{"formula": "tungsten substituting for molybdenum next to one hydrogen adatom in free-standing monolayer 2H-MoS2", "xc": "HSE06", "remark": "such sites, shapes and spins missed their lab check", "total spin magnetisation (q = +1) [Bohr magnetons]": 0.0, "W–S bond length to the nearest neighbor (q = +1) [angstrom]": 2.38, "W Bader charge, charge state +1 [e]": 1.48, "H–S bond length to the nearest neighbor (q = +1) [angstrom]": 1.35, "height of the H atom above the outermost atomic plane (q = +1) [angstrom]": 1.26, "H Bader charge, charge state +1 [e]": 0.11}
{"formula": "AlN(10-10), with one NH2 on each top Al and one H on each top N", "case": "reaction N-AlMe2* + NH2 → N-AlMe(CH2)* + NH3 (hydrogen abstraction by a radical; following N-H* + AlMe3 → N-AlMe2* + CH4; the grafted Al is bonded to one N and one NH2 of the surface), 0.93 nm² cell", "xc": "r2SCAN+rVV10", "calculated band gap of the thin slab before the reaction step (surface states included) [eV]": 4.17, "calculated thin-slab Eg at the TS including surface states [eV]": 2.11, "calculated thin-slab band gap including surface states after the reaction and removal of any gaseous product [eV]": 2.83}
{"formula": "hydrolytic cleavage of Si(OSiH3)2(CH3)-OSiH3 (model cluster for low-k SiOCH) at its Si–O bond with the aid of HF in aqueous medium", "case": "adduct-free direct pathway, 1 M etchant, 3 added explicit waters", "xc": "LC-ωPBE-D3(BJ)/SMD//B3LYP-D4", "remark": "this method missed its lab check", "ΔG of the reactant complex vs. separated reactants (25 °C) [kJ/mol]": 33.6, "free-energy barrier from the separated reactants for forming one Si–O bond and cleaving another Si–O bond with 5 hydrogen transfers at 25 °C [kJ/mol]": 100.6, "relative Gibbs energy of the post-reaction complex (25 °C, separated reactants as zero) [kJ/mol]": 38.5}
{"formula": "hydroxylated (-111) surface of monoclinic HfO2 with 2.3 terminal and 2.3 bridging OH groups per nm²", "case": "O atom (bonded to H and C, and to Hf of the surface; donating an H bond to O) of intact adsorbed BuOH, θ = 0.76 nm⁻²", "xc": "r2SCAN ΔSCF on r2SCAN+rVV10 geometries", "remark": "not checked against measurements", "core-level O 1s binding-energy shift (relative to O bonded to H and C in gaseous BuOH) [eV]": -0.71, "initial-state part of the O 1s shift (relative to O bonded to H and C in gaseous BuOH) [eV]": 1.16, "final-state (screening) part of the O 1s shift (relative to O bonded to H and C in gaseous BuOH) [eV]": -1.87}
{"formula": "an adlayer of Me-amd on Ru(10-11)", "case": "1.59 nm² cell, Me-amd: N,N'-dimethylacetamidinate", "xc": "rev-vdW-DF2", "remark": "at best metastable in rev-vdW-DF2; a forced packing, past saturation", "electron work function at a surface coverage of 5.0 nm⁻² [eV]": 2.17, "layer-averaged Bader charge of the adsorbates at a surface density of 5.0 nm⁻² [e]": -0.49}
{"formula": "gaseous Rh(CO)(PMe3)⁻", "case": "anion of: carbonyl(trimethylphosphine)rhodium", "xc": "ωB97M-V//ωB97X-D3(BJ)", "ground-state spin multiplicity (2S + 1)": 1}
{"formula": "ligand substitution [Ru(H2O)6]³⁺ + C5H8NO2⁻ → [Ru(C5H8NO2)(H2O)4]²⁺ + 2 H2O in water", "case": "ligand, in any protonation state: L-prolinate", "xc": "ωB97M-V/SMD//B3LYP-D4 with no outer waters", "remark": "this method missed its lab check; the method's mean absolute error on like measurements is 8.1 log units", "log K for binding at 25 °C": 29.2, "ΔrG° at 25 °C [kJ/mol]": -166.6}
{"formula": "amorphous InGaZnO4 cooled from the melt at 270 K/ps", "case": "O atom (bonded to 1 Ga and 2 Zn; 2.58 Å from the defect) at interstitial H (charge -1; as H on metal; nearest metals Zn at 1.7 Å, In at 2.0 Å, Zn at 2.1 Å, Ga at 2.7 Å and Ga at 3.4 Å)", "xc": "r²SCAN", "remark": "such values missed their lab check; a learned potential made the glass; usually not the lowest form at this charge", "C_Q(¹⁷O) [MHz]": 4.72, "electric-field-gradient (EFG) asymmetry η": 0.80}
{"formula": "gaseous N,N'-di-tert-butylacetamidine (HtBu-amd)", "case": "C atom (bonded to 3 H and C; C-C 1.52 Å), free molecule", "xc": "HSE06 ΔSCF on r2SCAN+rVV10 geometries", "carbon 1s ionisation energy referred to the vacuum level and calibrated against one measured line [eV]": 290.64, "C 1s binding energy shift relative to C bonded to 4 H in gas-phase CH4 [eV]": -0.20}
{"formula": "Si2N2O", "sg": "Cmc21", "case": "C on N's site next to a vacancy of N, charge -1, spin 1/2, about C1 symmetry, nucleus: Si with 1 O at 1.62 Å and 3 N at 1.70 to 1.72 Å, 2.95 Å from the atom with the most spin", "xc": "HSE06", "Voronoi spin population of the atom [electrons]": 0.012, "s contribution to the site's PAW-sphere spin magnetisation [electrons]": 0.004, "l = 1 component of the spin population in the atom's PAW sphere [electrons]": 0.006, "d-orbital spin population in the atom's PAW sphere [electrons]": 0.002}
{"formula": "gas-phase reaction RuBr4 → RuBr3 + Br", "xc": "ωB97M-V//PBE0-D3(BJ)", "remark": "not checked against measurements; unsure, as CCSD(T) disagrees", "BDE_298 [kJ/mol]": 180.1, "ΔG_rxn at 298 K and 1 bar [kJ/mol]": 132, "ΔG_rxn at 500 K and 1 bar [kJ/mol]": 98, "ΔG_rxn at 700 K and 1 bar [kJ/mol]": 64}
{"formula": "gas-phase reaction AsMe2(CF3) → AsMe2 + CF3", "xc": "a collision-limit estimate on PBE0-D3(BJ)", "remark": "not checked against measurements", "maximum possible log10 k∞ at 200 °C, k∞ in s⁻¹": -10.2, "maximum possible log10 k∞ at 300 °C, k∞ in s⁻¹": -5.1, "maximum possible log10 k∞ at 400 °C, k∞ in s⁻¹": -1.6}
{"formula": "bare Si0.5Ge0.5(100), with buckled dimers (p(2×2))", "case": "SiH4 adsorbed, 1.22 nm² cell, gas at 10 Pa", "xc": "transition-state theory on r2SCAN+rVV10", "remark": "not checked against measurements; one random arrangement of the alloy", "log₁₀ of the equilibrium fractional surface coverage of the undissociated molecule at 250 °C, reactions excluded": -6.8}
{"formula": "wurtzite AlN with 4.17% Zn and 4.17% Hf on the cation sublattice", "case": "stress-free, Al44Zn2Hf2N48 SQS supercell, one configuration, monodomain", "xc": "r²SCAN", "remark": "the same calculation in r2SCAN+rVV10 missed its lab check", "d33 piezoelectric coefficient [pm/V]": 6.0, "d31 piezoelectric coefficient [pm/V]": -2.4, "d15 piezoelectric coefficient [pm/V]": -2.6, "film piezoelectric modulus d33,f under substrate clamping, along c [pm/V]": 4.48}
{"formula": "ZrW2", "sg": "Fd-3m", "case": "r2SCAN structure", "xc": "r2SCAN + spin-orbit coupling", "Sharvin conductance per unit area through the (001) plane [×10¹⁵ S/m²]": 0.475, "Sharvin conductance per unit area through the (110) plane [×10¹⁵ S/m²]": 0.486, "Sharvin conductance per unit area through the (111) plane [×10¹⁵ S/m²]": 0.485}
{"formula": "amorphous mixed oxide of indium, gallium and zinc in the atomic proportions 10:1:1", "case": "O atom (neighbours In at 2.11 Å (which has 6 O), In at 2.12 Å (4 O), In at 2.20 Å (5 O), In at 2.20 Å (6 O); 2.68 Å from the defect) at an O vacancy holding one H (charge +1; as H on metal; the missing O was bonded to 4 In; nearest metals In at 2.2 Å, In at 2.2 Å, In at 2.3 Å, In at 2.3 Å and In at 3.4 Å)", "xc": "r²SCAN", "remark": "such values missed their lab check; a learned potential made the glass", "C_Q(¹⁷O) [MHz]": -2.05, "electric-field-gradient (EFG) asymmetry η": 0.74}